## amorphous InGaZnO4 quenched at 270 K/ps, O atom (bonded to 1 In, 1 Ga and 1 Zn; 3.19 Å from the defect) at interstitial H (charge -1; as a hydroxyl; nearest metals Zn at 2.5 Å, Ga at 2.6 Å, Zn at 2.6 Å, Ga at 2.8 Å and In at 2.8 Å)
HSE06 on r²SCAN geometries results
remark: such values missed their lab check; a learned potential made the glass; it may ionize in a larger cell; metals trap two of the electrons, and in HSE06 such forms are almost never as stable as charge +1
quadrupole coupling C_Q of ¹⁷O: 4.86 MHz